DFT results

compound & system & method & remark & result \\
\hline
hydroxylated α-cristobalite SiO2(101) (single silanols, 4.9 OH/nm²) & surface O atom (bonded to Si; accepting an H bond from N, accepting 2 H bonds from O; level with the adsorbate-free surface's top heavy atom) beside reacted HNEt2 (turned into C4H12N (with H from the slab, with no bond to the surface)), adsorbed at a surface density of 0.61 × 10¹⁴ per cm² & r²SCAN+rVV10 & other products may be lower & r(O-Si) 1.58 Å; closest H···acceptor contact distance in hydrogen bonds received from O–H groups 2.12 Å; acceptor···H separation in the H bond accepted from N–H 1.45 Å \\
β-Si3N4 & Ge_N, 3-fold Si-coordinated N site, mean distance 1.73 Å, total magnetic moment 1 μB for q = +2 and 0 μB for q = +1 & DFT-r2SCAN & one charge is never the lowest (negative U); one charge would lose its carrier to a band; from an extrapolated curve; such values missed their lab check & E(q = +2, Req of q = +1) − E(q = +2, Req of q = +2) 0.61 eV; electron–phonon coupling strength (Huang–Rhys factor) in charge state +2, from the geometry of charge state +1 9.7 \\
amorphous InGaZnO4 (cooled at 270 K/ps) & O atom (bonded to 2 In, 1 Ga and 1 Zn; 3.88 Å from the defect) at an O vacancy (charge 0; the missing O was bonded to 1 In, 1 Ga and 2 Zn; nearest metals Zn at 1.8 Å, Ga at 1.9 Å, In at 2.0 Å, Zn at 2.5 Å and Zn at 3.7 Å) & HSE06 on r²SCAN geometries & such values missed their lab check; a learned potential made the glass & oxygen-17 quadrupolar coupling C_Q 2.59 MHz \\
anion dissociation (ScCl3(CO)⁻ → ScCl2(CO) + Cl⁻, gas phase) & - & ωB97M-V//ωB97X-D3(BJ) & not checked against measurements; unsure, as CCSD(T) disagrees & energy of dissociation at 0 K 3.12 eV \\